| Compound | Space group | System | Theory | dNN(Be) at the dislocation core, q = 0 [angstrom] | net atomic charge of Be at the dislocation core from Löwdin population analysis, charge state 0 [e] | Separation between the most favourable binding site and the centre of the dislocation core in charge state 0 [angstrom] | Excess Voronoi cell volume in the defect-free core at its preferred segregation site (charge state 0) [%] |
|---|---|---|---|---|---|---|---|
| cubic Si | Fd-3m | interstitial Be at the perfect screw dislocation, Burgers vector 1/2⟨110⟩, line along ⟨110⟩, core structure: glide set, reconstructed with a double period, one defect per 15.4 Å of line | r2SCAN meta-GGA | 2.17 | 1.50 | 1.8 | 3.8 |